Computed values

Within v2-sregTM, orthorhombic N₂OSSb₂Th₄ (C222) is found to have a mean electron effective mass of 0.30 m_e.
monoclinic SSe₂Y₂ (C2/m) was studied in AM05 (remark: doubtful), where its mean electron effective mass equals 0.38 m_e.
Within PBEsol+D3(BJ), triclinic C₁₂H₈N₂O₄ (P-1) (external pressure of 2 GPa) is found to have a mean electron effective mass of 0.91 m_e.
Within DFT-LDA, rhombohedral GaO₃Y (R3c) is found to have a mean electron effective mass of 0.46 m_e.
C14N2H6SeS (P1) was studied in mTASK (remark: doubtful), where its mean electron effective mass equals 0.40 m_e.
rhombohedral BaI₆SrTl₂ (R3) (under uniaxial strain of +4.5% in the [0001] direction) was studied in PBEsol+D3 (remark: doubtful: it relaxed to a cell whose proportions differ from the given one's by over 8%), where its mean electron effective mass equals 0.77 m_e.
hexagonal BP (P6₃/mmc) ((0001) in-plane biaxial strain of +1.5%) was studied in r²SCAN+rVV10, where its mean electron effective mass equals 0.47 m_e. In the lab, unstrained BP (zincblende, F-43m) shows an electron mass of 0.67 m_e (300 K).
Within HSE06+D3, C20H16Br2 (P-1) (at 6 GPa) is found to have a mean electron effective mass of 1.07 m_e.
Within WC, trigonal CdS (P3m1) is found to have a mean electron effective mass of 0.12 m_e. In experiments on CdS (phase not stated), the electron mass is 0.2 m_e (isotropic).
Within PBEsol+D3, triclinic C₁₈H₁₂N₄ (P-1) (external pressure of 1.5 GPa) is found to have a mean electron effective mass of 0.87 m_e.
Within r²SCAN, triclinic AsP₂SbSi₂Zn₂ (P1) is found to have a mean electron effective mass of 0.26 m_e.
Within r²SCAN+rVV10, rhombohedral CS₁₄ (R-3m) (external pressure of 2 GPa) (remark: doubtful) is found to have a mean electron effective mass of 0.53 m_e.
Within r²SCAN+rVV10, monoclinic H₈N₂S₂Sn₄ (C2/c) is found to have a mean electron effective mass of 0.67 m_e.
Within LMBJ, tetragonal AgBa₂O₄Y (P4/mmm) is found to have a mean electron effective mass of 1.29 m_e.
Within r²SCAN+D3(BJ), monoclinic C₆H₁₈Si₂S (C2/c) is found to have a mean electron effective mass of 0.53 m_e.
rhombohedral GeLa₂MgO₆ (R-3) was studied in r²SCAN, where its mean electron effective mass equals 1.78 m_e.
SrO2 (I4/mmm) (at 9 GPa) was studied in DFT-LDA, where its mean electron effective mass equals 0.54 m_e.
orthorhombic HgLi₂S₂Se₂Si (Aem2) was studied in GGA-PBEsol, where its mean electron effective mass equals 0.27 m_e.
TaNbN2 (Imm2) was studied in SCAN, where its mean electron effective mass equals 0.47 m_e.
Within HSE, tetragonal HgKPS₄ (I-4) is found to have a mean electron effective mass of 0.71 m_e.
monoclinic C₂HgN₂Se₂ (C2/m) (at the lattice parameters of C₂HgN₂S₂) was studied in HSE06+D3, where its mean electron effective mass equals 0.67 m_e.
MgCdZnSe3 (P63mc) was studied in PBEsol+U, where its mean electron effective mass equals 0.11 m_e.
Within HSE12s+SOC, Ga5PAs3Sb (Imm2) is found to have a mean electron effective mass of 0.08 m_e.
Within r²SCAN, BaPbMnO4 (I4mm) (remark: doubtful) is found to have a mean electron effective mass of 0.44 m_e.